Compound & Space group & Theory & Remark & Result \\
\hline
yttrium lutetium tungsten oxide YLu$_5$WO$_{12}$ & P1 & HSE06 & doubtful: it includes the strain energy of another functional's geometry & mixing enthalpy with respect to R$\bar{3}$ Y$_6$WO$_{12}$ and R$\bar{3}$ Lu$_6$WO$_{12}$ 0.429 meV atom⁻¹ \\
H6 Ir1 K1 Li1 Rb1 & F$\bar{4}$3m & LDA & - & electron effective mass m* 0.45 m₀ \\